Simulation summary

## AgF6Mg2Rb (P4/mmm), 1 + 1 superlattice
DFT (PBE) results
K_0: 72 GPa

## NiPdPt2Si2 (P-4m2), 1 + 1 superlattice
DFT (PBEsol) results
formation enthalpy: -0.64 eV per atom